Calculations on Mg2Pd4Zn3 (C2/m, No. 12) with r²SCAN yield an average interband contribution to Im(ε) in the 800–2500 nm range of 26.
Calculations on C2Mo3 (R-3c, No. 167) with r²SCAN yield an average interband contribution to Im(ε) in the 800–2500 nm range of 46.
With r²SCAN, we obtain for RuSb2Sc6 (P-62m, No. 189) an average interband contribution to Im(ε) in the 800–2500 nm range of 33.
With r²SCAN, we obtain for Al4AuGa3Sr2 (P-4m2, No. 115) an average interband contribution to Im(ε) in the 800–2500 nm range of 25.
Calculations on Ag4AuZn5 (P4/mmm, No. 123) with r²SCAN yield an average interband contribution to Im(ε) in the 800–2500 nm range of 6.2.
With r²SCAN, we obtain for Lu3Rh9Si2Sn3 (P-62m, No. 189) an average interband contribution to Im(ε) in the 800–2500 nm range of 39.
With r²SCAN, we obtain for Ge2Hf3Pd4Si2 (Immm, No. 71) an average interband contribution to Im(ε) in the 800–2500 nm range of 32.
Calculations on Sc6SnAs2Se3 (C2/m) with r²SCAN yield an average interband contribution to Im(ε) in the 800–2500 nm range of 8.4.
With r²SCAN, we obtain for Co2Ga3Rh (P4/mmm, No. 123) an average interband contribution to Im(ε) in the 800–2500 nm range of 27.
With r²SCAN, we obtain for La2OSi2Y2 (I4/mmm, No. 139) an average interband contribution to Im(ε) in the 800–2500 nm range of 18.
Calculations on HfZrIr (Pnma) with r²SCAN yield an average interband contribution to Im(ε) in the 800–2500 nm range of 28.
Calculations on BCa2Pd6 (P4/mmm, No. 123) with r²SCAN yield an average interband contribution to Im(ε) in the 800–2500 nm range of 28.
With r²SCAN, we obtain for C4NbZr4 (I4/m, No. 87) an average interband contribution to Im(ε) in the 800–2500 nm range of 24.
Calculations on B3Zr2 (Cmcm, No. 63) with r²SCAN yield an average interband contribution to Im(ε) in the 800–2500 nm range of 26.
Calculations on GeLaPPd (P4/nmm, No. 129) with r²SCAN yield an average interband contribution to Im(ε) in the 800–2500 nm range of 9.1.
Calculations on Pd2Y4Zn (R-3m, No. 166) with r²SCAN yield an average interband contribution to Im(ε) in the 800–2500 nm range of 42.
Calculations on GaMoTa2 (P4/mmm, No. 123) with r²SCAN yield an average interband contribution to Im(ε) in the 800–2500 nm range of 36.
With r²SCAN, we obtain for Sc2RhIn (P4/mmm) an average interband contribution to Im(ε) in the 800–2500 nm range of 26.
With r²SCAN, we obtain for FeSb2Ti6 (P-62m, No. 189) an average interband contribution to Im(ε) in the 800–2500 nm range of 36.
With r²SCAN+rVV10, we obtain for GeSTe2Y4 (P2/m, No. 10) an average interband contribution to Im(ε) in the 800–2500 nm range of 7.4.
Calculations on Pd6AgAu (P4/mmm) with r²SCAN yield an average interband contribution to Im(ε) in the 800–2500 nm range of 33.
Calculations on BiHfNb (C2/m, No. 12) with r²SCAN yield an average interband contribution to Im(ε) in the 800–2500 nm range of 22.
With r²SCAN, we obtain for AgAu2In (Pmmn, No. 59) an average interband contribution to Im(ε) in the 800–2500 nm range of 24.
Calculations on BaLaSi2Zn2 (P-3m1, No. 164) with r²SCAN yield an average interband contribution to Im(ε) in the 800–2500 nm range of 11.